[LAK] Chevrel phase Mo₆InSe₈ (space group R3̄, #148), r2SCAN-relaxed structure: areal ballistic conductance for transport normal to the (0001) plane = 0.182 ×10¹⁵ S/m², areal ballistic conductance for transport normal to the (101̄0) plane = 0.172 ×10¹⁵ S/m², areal ballistic conductance for transport normal to the (112̄0) plane = 0.172 ×10¹⁵ S/m², areal ballistic conductance for transport normal to the (101̄1) plane = 0.174 ×10¹⁵ S/m²
[HSE06] NaIrO3 (space group Cmcm), r2SCAN structure, axes a < c < b: areal ballistic conductance for transport normal to the (111) plane = 0.644 ×10¹⁵ S/m²
[HSE06] pararammelsbergite (nickel diarsenide), r2SCAN-relaxed structure, a < b < c: areal ballistic conductance for transport normal to the (111) plane = 0.106 ×10¹⁵ S/m²
[GGA-PBEsol] orthorhombic Pd₂YSi (space group Pnma, #62), r2SCAN-relaxed structure, c < b < a: areal ballistic conductance for transport normal to the (001) plane = 0.190 ×10¹⁵ S/m², areal ballistic conductance for transport normal to the (100) plane = 0.249 ×10¹⁵ S/m², areal ballistic conductance for transport normal to the (010) plane = 0.336 ×10¹⁵ S/m², areal ballistic conductance for transport normal to the (110) plane = 0.288 ×10¹⁵ S/m², areal ballistic conductance for transport normal to the (101) plane = 0.219 ×10¹⁵ S/m², areal ballistic conductance for transport normal to the (011) plane = 0.252 ×10¹⁵ S/m²
[LAK] hexagonal PtZr₆Sb₂ (space group P6̄2m, #189), r2SCAN-relaxed structure: areal ballistic conductance for transport normal to the (0001) plane = 0.725 ×10¹⁵ S/m², areal ballistic conductance for transport normal to the (101̄0) plane = 0.187 ×10¹⁵ S/m², areal ballistic conductance for transport normal to the (112̄0) plane = 0.188 ×10¹⁵ S/m², areal ballistic conductance for transport normal to the (101̄1) plane = 0.642 ×10¹⁵ S/m²
[r²SCAN] RhSi (space group Pnma) (remark: not checked against measurements): areal ballistic conductance for transport normal to the (111) plane = 0.325 ×10¹⁵ S/m², ballistic conductance per area, mean over all planes = 0.263 ×10¹⁵ S/m²
[HSE06] tetragonal Ta₃B₂ (space group P4/mbm, #127), r2SCAN-relaxed structure: areal ballistic conductance for transport normal to the (001) plane = 0.598 ×10¹⁵ S/m², areal ballistic conductance for transport normal to the (100) plane = 0.439 ×10¹⁵ S/m², areal ballistic conductance for transport normal to the (110) plane = 0.431 ×10¹⁵ S/m², areal ballistic conductance for transport normal to the (101) plane = 0.549 ×10¹⁵ S/m², areal ballistic conductance for transport normal to the (111) plane = 0.519 ×10¹⁵ S/m²
[r2SCAN + SOC] TiRuP (space group P-62m), r2SCAN structure: areal ballistic conductance for transport normal to the (0001) plane = 0.726 ×10¹⁵ S/m², areal ballistic conductance for transport normal to the (101̄0) plane = 0.313 ×10¹⁵ S/m², areal ballistic conductance for transport normal to the (112̄0) plane = 0.310 ×10¹⁵ S/m², areal ballistic conductance for transport normal to the (101̄1) plane = 0.637 ×10¹⁵ S/m²
[HSE06] LuOs2 (space group P63/mmc), r2SCAN structure: areal ballistic conductance for transport normal to the (0001) plane = 0.863 ×10¹⁵ S/m², areal ballistic conductance for transport normal to the (101̄0) plane = 0.483 ×10¹⁵ S/m², areal ballistic conductance for transport normal to the (112̄0) plane = 0.495 ×10¹⁵ S/m², areal ballistic conductance for transport normal to the (101̄1) plane = 0.631 ×10¹⁵ S/m²
[GGA-PBEsol] cubic InCd₃ (space group Pm3̄m, #221) (remark: not checked against measurements; the lattice has imaginary phonons at 295 K in one or more functionals): areal ballistic conductance for transport normal to the (001) plane = 0.908 ×10¹⁵ S/m², areal ballistic conductance for transport normal to the (110) plane = 0.900 ×10¹⁵ S/m², areal ballistic conductance for transport normal to the (111) plane = 0.890 ×10¹⁵ S/m², ballistic conductance per area, mean over all planes = 0.898 ×10¹⁵ S/m²
[TASK] tungsten aluminium boride MAB phase (remark: not checked against measurements): areal ballistic conductance for transport normal to the (001) plane = 0.299 ×10¹⁵ S/m², areal ballistic conductance for transport normal to the (100) plane = 0.434 ×10¹⁵ S/m², areal ballistic conductance for transport normal to the (010) plane = 0.184 ×10¹⁵ S/m², areal ballistic conductance for transport normal to the (110) plane = 0.425 ×10¹⁵ S/m², areal ballistic conductance for transport normal to the (101) plane = 0.368 ×10¹⁵ S/m², areal ballistic conductance for transport normal to the (011) plane = 0.294 ×10¹⁵ S/m²
[r²SCAN] MgNiGe (space group Pnma), r2SCAN structure, axes b < a < c: areal ballistic conductance for transport normal to the (001) plane = 0.495 ×10¹⁵ S/m², areal ballistic conductance for transport normal to the (100) plane = 0.409 ×10¹⁵ S/m², areal ballistic conductance for transport normal to the (010) plane = 0.658 ×10¹⁵ S/m², areal ballistic conductance for transport normal to the (110) plane = 0.599 ×10¹⁵ S/m², areal ballistic conductance for transport normal to the (101) plane = 0.473 ×10¹⁵ S/m², areal ballistic conductance for transport normal to the (011) plane = 0.639 ×10¹⁵ S/m²